{"formula": "CaCu2In", "sg": "Fm-3m", "xc": "DFT (r2SCAN)", "magnetization M [μ_B/atom]": 0.00}
{"formula": "sodium metavanadate (NaVO3)", "sg": "P4mm, no. 99", "xc": "DFT (r2SCAN)", "magnetization M [μ_B/atom]": 0.00}